SiOCH model surface of methylated a-SiO2 (2.8 Si-CH3/nm², 1.4 OH/nm²), reaction [C4H11O3Si]* + Ru(tmm)(CO)3 → [C4H11O3Si]Ru(tmm)(CO)2* + CO (Ru(tmm)(CO)3 = tricarbonyl(trimethylenemethane)ruthenium) at a full inhibitor layer of butyltrihydroxysilane (bound by Si(nBu)(OH)3 → SiC4H11O3* + H*; 2.8 per nm²), less one molecule per cell,, in-plane cell area 1.45 nm² | ωB97M-V//r2SCAN+rVV10 (remark: not checked against measurements; an unconfirmed saddle; one patch of a glass that a learned potential made; the slab may have a lower form) | apparent barrier (transition state vs. separated reactants) 1.09 eV | Ea from the adsorbed state 1.95 eV
amorphous MoO3 with an OH density of 4.1 nm⁻², as a model of native Mo oxide, reaction O-H* + Hf(NMe2)4 → O-Hf(NMe2)3* + HNMe2 (Hf(NMe2)4 = tetrakis(dimethylamido)hafnium) at a full inhibitor layer of aniline (bound by aniline + OH* → C6H6N* + H2O; 2.7 per nm²), less one molecule per cell,, in-plane cell area 1.46 nm² | HSE06-D3(BJ)//r2SCAN+rVV10 (remark: not checked against measurements; from a constrained structure, not a true saddle; one patch of a glass that a learned potential made; the true top may be higher) | apparent barrier (transition state vs. separated reactants) -1.24 eV | Ea from the adsorbed state 0.68 eV
clean Mo(110) surface, reaction MoCp2H2 → C10H11Mo* + H* (by C-H scission; MoCp2H2 = bis(cyclopentadienyl)dihydridomolybdenum) at a full inhibitor layer of acetic acid (bound by AcOH → C2H3O* + O* + ½ H2; 3.9 per nm²), less one molecule per cell,, in-plane cell area 1.54 nm² | optB88-vdW//r2SCAN+rVV10 (remark: not checked against measurements; the inhibitors move aside, over an unknown barrier) | apparent barrier (transition state vs. separated reactants) 0.50 eV | Ea from the adsorbed state 1.74 eV | transition-state destabilization by the inhibitor (positive if raised), inhibited minus uninhibited surface at their respective best sites 3.05 eV
amorphous Al2O3 film surface with an areal OH density of 7.2/nm², reaction [C2H5O]* + MoF6 → F* + [C2H5O]MoF5 at a full inhibitor layer of ethanol (bound by EtOH + OH* → C2H5O* + H2O; 5.4 per nm²), less one molecule per cell,, in-plane cell area 1.11 nm² | optB88-vdW//r2SCAN+rVV10 (remark: not checked against measurements; from a constrained structure, not a true saddle; one patch of a glass that a learned potential made; the slab has a lower form) | apparent barrier (transition state vs. separated reactants) -0.58 eV | Ea from the adsorbed state 0.39 eV
amorphous Si3N4 with 4.3×10¹⁴ cm⁻² NH2 and 4.3×10¹⁴ cm⁻² NH, reaction [C6H4N3]* + Ru(tmm)(CO)3 → [C6H4N3]Ru(tmm)(CO)2* + CO (Ru(tmm)(CO)3 = tricarbonyl(trimethylenemethane)ruthenium) at a full inhibitor layer of benzotriazole (bound by benzotriazole + NH2* → C6H4N3* + NH3; 3.4 per nm²), in-plane cell area 1.16 nm² | r2SCAN+rVV10 (remark: not checked against measurements; from a constrained structure, not a true saddle; its edge-sharing tetrahedra may be unusually reactive; one patch of a glass that a learned potential made; the slab has a lower form) | apparent barrier (transition state vs. separated reactants) 3.41 eV | Ea from the adsorbed state 4.01 eV
H-terminated Si(100)-(2×1), one H per surface dimer atom, reaction MoO2Cl2 → MoOCl2* + O*, in-plane cell area 1.18 nm² | HSE06-D3(BJ)//r2SCAN+rVV10 (remark: r2SCAN+rVV10 missed its lab check on barriers; a spin crossing wasn't calculated; a structure isn't fully relaxed; the path was followed in a higher electronic state) | apparent barrier (transition state vs. separated reactants) 0.54 eV
native cobalt oxide, modelled as wurtzite CoO(0001) with 5.7 bridging OH/nm², reaction MoCl5 → MoCl4* + Cl*, in-plane cell area 1.40 nm² | optB88-vdW//r2SCAN+rVV10 (remark: r2SCAN+rVV10 missed its lab check on barriers; a higher saddle may lie on the way; a lower path may exist; other bonds change too; this method nearly closes the oxide's gap) | apparent barrier (transition state vs. separated reactants) -3.96 eV
clean TiN(100), reaction Ru(EtCp)2 → C14H17Ru* + H* (by C-H scission, on the surface's metal atoms; Ru(EtCp)2 = bis(ethylcyclopentadienyl)ruthenium) at a full inhibitor layer of butylphosphonic acid (bound by BuPO3H2 → PC4H10O3* + ½ H2; 5.6 per nm²), in-plane cell area 1.78 nm² | optB88-vdW//r2SCAN+rVV10 (remark: not checked against measurements; a surface atom is drawn up, over an unknown barrier; from a constrained structure, not a true saddle; its electronic state is in doubt) | apparent barrier (transition state vs. separated reactants) 9.29 eV | Ea from the adsorbed state 9.89 eV | transition-state destabilization by the inhibitor (positive if raised), inhibited minus uninhibited surface at their respective best sites 9.08 eV
amorphous carbon-doped silicon oxide (SiCOH) with a methyl/Si molar ratio of two thirds (represented by Si27C18O45H54), reaction Si-CH3 + H2O → Si-OH + CH4 of one molecule with one Si-CH3 bond, for one representative 1.84 Å Si–C bond, attacked Si coordinated by 3 O and 1 C, leaving C by 3 H and 1 Si, at 109°, 110° and 113° to the breaking bond | rev-vdW-DF2 on r2SCAN+rVV10 geometries (remark: barely checked against measurements; the glass is a bond-switching model; probably about 0.2 eV too low, to judge by coupled cluster on molecules) | TS energy (relative to the isolated molecule and bare glass) 1.74 eV | transition-state energy above the molecule's lowest state beside the bond 2.04 eV
clean Cu(111) surface, reaction [C4H9S]* + AlMe3 → Me* + [C4H9S]AlMe2 (AlMe3 = trimethylaluminium) at a full inhibitor layer of butanethiol (bound by BuSH → C4H9S* + ½ H2; 6.1 per nm²), in-plane cell area 1.48 nm² | optB88-vdW//r2SCAN+rVV10 (remark: not checked against measurements; a higher saddle may lie on the way; from a constrained structure, not a true saddle) | apparent barrier (transition state vs. separated reactants) 2.44 eV | Ea from the adsorbed state 2.90 eV
amorphous Si2N2O with 1.7 NH2, 3.4 OH and 3.4 NH per nm², reaction MoF6 → MoF5* + F* (opening one of the surface's Si-N bonds), 1.18 nm² cell | rev-vdW-DF2//r2SCAN+rVV10 (remark: r2SCAN+rVV10 missed its lab check on barriers; a higher saddle may lie on the way; its edge-sharing tetrahedra may be unusually reactive; one patch of a glass that a learned potential made; the slab has a lower form) | apparent barrier (transition state vs. separated reactants) 0.50 eV
bare Ru(0001), reaction Ru(EtCp)2 → C14H17Ru* + H* (by C-H scission; Ru(EtCp)2 = bis(ethylcyclopentadienyl)ruthenium) at a full inhibitor layer of butanoic acid (bound by nPrCOOH → C4H7O2* + ½ H2; 6.3 per nm²), 1.57 nm² cell | rev-vdW-DF2//r2SCAN+rVV10 (remark: not checked against measurements; a structure isn't fully relaxed; from a constrained structure, not a true saddle; the inhibitors move aside, over an unknown barrier) | apparent barrier (transition state vs. separated reactants) 4.15 eV | Ea from the adsorbed state 4.64 eV | transition-state destabilization by the inhibitor (positive if raised), inhibited minus uninhibited surface at their respective best sites 5.98 eV
bare W(110), reaction Hf(NEtMe)4 → C12H31HfN4* + H* (by C-H scission; Hf(NEtMe)4 = tetrakis(ethylmethylamido)hafnium) at a full inhibitor layer of 3-hexyne (bound by hexyne → C6H9* + ½ H2; 3.4 per nm²), less one molecule per cell,, 1.48 nm² cell | rev-vdW-DF2//r2SCAN+rVV10 (remark: not checked against measurements) | apparent barrier (transition state vs. separated reactants) -0.03 eV | Ea from the adsorbed state 0.82 eV | transition-state destabilization by the inhibitor (positive if raised), inhibited minus uninhibited surface at their respective best sites 2.80 eV | reaction energy to the adsorbed products, relative to the separated reactants -1.23 eV
clean Co(0001) surface, reaction [C2H5O]* + MoO2Cl2 → Cl* + [C2H5O]MoO2Cl* at a full inhibitor layer of ethanol (bound by EtOH → C2H5O* + ½ H2; 5.4 per nm²), less one molecule per cell,, in-plane cell area 1.47 nm² | rev-vdW-DF2//r2SCAN+rVV10 (remark: not checked against measurements; a lower path may exist; the reference layer relaxed to a lower form; the top may be a constrained point on the way into the layer) | apparent barrier (transition state vs. separated reactants) -0.15 eV
amorphous Nb2O5, reaction Nb-O + H2O → Nb-OH + H-O of one molecule with one Nb-O bond, lowest found in a search over such bonds | r2SCAN+rVV10 (remark: barely checked against measurements; a learned potential made the glass; probably about 0.2 eV too low, to judge by coupled cluster on molecules; the search is unsure in glasses with a metal; the molecule may have easier ways to react; the attacked bond doesn't fully break) | TS energy (relative to the isolated molecule and bare glass) -0.42 eV
amorphous WO3 with an OH density of 4.1 nm⁻², as a model of native W oxide, reaction O-H* + HfCl4 → O-HfCl3* + HCl at a full inhibitor layer of acetic acid (bound by AcOH + OH* → C2H3O2* + H2O; 3.4 per nm²), in-plane cell area 1.46 nm² | rev-vdW-DF2//r2SCAN+rVV10 (remark: not checked against measurements; from a constrained structure, not a true saddle; one patch of a glass that a learned potential made) | apparent barrier (transition state vs. separated reactants) 0.51 eV | Ea from the adsorbed state 1.65 eV | transition-state destabilization by the inhibitor (positive if raised), inhibited minus uninhibited surface at their respective best sites 1.11 eV
amorphous Ta2O5 film surface with an areal OH density of 4.7/nm², reaction [C6H5N]H* + Hf(NMe2)4 → [C6H5N]Hf(NMe2)3* + HNMe2 (Hf(NMe2)4 = tetrakis(dimethylamido)hafnium) at a full inhibitor layer of aniline (bound by aniline + OH* → C6H6N* + H2O; 3.9 per nm²), less one molecule per cell,, in-plane cell area 1.27 nm² | ωB97M-V//r2SCAN+rVV10 (remark: not checked against measurements; from a constrained structure, not a true saddle; one patch of a glass that a learned potential made; the slab has a lower form; the true top may be higher) | apparent barrier (transition state vs. separated reactants) -0.39 eV | Ea from the adsorbed state 0.49 eV
amorphous SiOCN containing 11 atomic percent hydrogen (modeled as Si40O40N18C10H14), reaction Si-C + H2 → Si-H + H-C of one molecule with one Si-C bond, at one 1.83 Å bond picked as typical, with the attacked Si bonded to 1 O, 1 N and 2 C, and the leaving C to 4 Si at angles of 105°, 107° and 117° to the bond | PBE0-D3(BJ) on r2SCAN+rVV10 geometries (remark: barely checked against measurements; the glass is a bond-switching model; other bonds change too; probably about 0.2 eV too low, to judge by coupled cluster on molecules) | TS energy (relative to the isolated molecule and bare glass) 3.10 eV | transition-state energy above the molecule's lowest state beside the bond 3.26 eV
disordered RuO2 layer on Ru(0001), with 3.8 OH per nm² (a model of ruthenium's native oxide), reaction MoCl5 → MoCl4* + Cl* at a full inhibitor layer of bis(dimethylamino)dimethylsilane (bound by SiMe2(NMe2)2 + H* → SiC4H12N* + C2H7N; 1.9 per nm²), 1.57 nm² cell | r2SCAN+rVV10 (remark: not checked against measurements; from a constrained structure, not a true saddle; one patch of a glass that a learned potential made; other bonds change too) | apparent barrier (transition state vs. separated reactants) -1.81 eV | transition-state destabilization by the inhibitor (positive if raised), inhibited minus uninhibited surface at their respective best sites 0.44 eV
borophosphosilicate glass with three B and two P to 14 Si (modelled as Si28B6P4O75), reaction B-O + HF → B-F + H-O of one molecule with one B-O bond, at one 1.35 Å bond picked for a low product, with the attacked B bonded to 3 O, and the leaving O to 1 B and 1 Si at an angle of 134° to the bond | r2SCAN+rVV10 (remark: barely checked against measurements; the glass is a bond-switching model; probably about 0.2 eV too low, to judge by coupled cluster on molecules; the attacked bond doesn't fully break) | TS energy (relative to the isolated molecule and bare glass) 0.65 eV | transition-state energy above the molecule's lowest state beside the bond 1.14 eV
clean Ir(111) surface, reaction Ru(tmm)(CO)3 → C7H5O3Ru* + H* (by C-H scission; Ru(tmm)(CO)3 = tricarbonyl(trimethylenemethane)ruthenium), in-plane cell area 1.02 nm² | rev-vdW-DF2//r2SCAN+rVV10 (remark: r2SCAN+rVV10 missed its lab check on barriers) | apparent barrier (transition state vs. separated reactants) -2.28 eV
hydroxylated ZrO2(-111) in the monoclinic phase, with 4.5 bridging OH/nm², reaction O-H* + Ru(tmm)(CO)3 → O-Ru(CO)3(tmm·H)* (Ru(tmm)(CO)3 = tricarbonyl(trimethylenemethane)ruthenium) at a full inhibitor layer of trimethoxy(propyl)silane (bound by Si(nPr)(OMe)3 + H* → SiC5H13O2* + CH4O; 2.3 per nm²), in-plane cell area 1.33 nm² | optB88-vdW//r2SCAN+rVV10 (remark: not checked against measurements; from a constrained structure, not a true saddle) | apparent barrier (transition state vs. separated reactants) 3.06 eV | Ea from the adsorbed state 3.64 eV | transition-state destabilization by the inhibitor (positive if raised), inhibited minus uninhibited surface at their respective best sites 2.93 eV
SiO2 (amorphous, Si:OH = 6:1, model formula Si36O75H6), reaction Si-OH + H2O → Si-OH + H2O of one molecule with one Si-OH bond, one representative site: d(Si–O) = 1.62 Å, ∠Si–O–H = 118°, attacked Si neighbors 4 O, leaving O neighbors 1 H + 1 Si | r2SCAN on r2SCAN+rVV10 geometries (remark: barely checked against measurements; the glass is a bond-switching model; probably about 0.2 eV too low, to judge by coupled cluster on molecules; the highest of 2 saddles) | TS energy (relative to the isolated molecule and bare glass) 1.10 eV | transition-state energy above the molecule's lowest state beside the bond 1.47 eV
bare C54-TiSi2(001), reaction [C4H9S]* + Hf(NMe2)4 → NMe2* + [C4H9S]Hf(NMe2)3 (Hf(NMe2)4 = tetrakis(dimethylamido)hafnium) at a full inhibitor layer of butanethiol (bound by BuSH → C4H9S* + H*; 5.1 per nm²), less one molecule per cell,, 1.57 nm² cell | rev-vdW-DF2//r2SCAN+rVV10 (remark: not checked against measurements; from a constrained structure, not a true saddle; the slab has a lower form; the true top may be higher) | apparent barrier (transition state vs. separated reactants) 1.73 eV | Ea from the adsorbed state 2.30 eV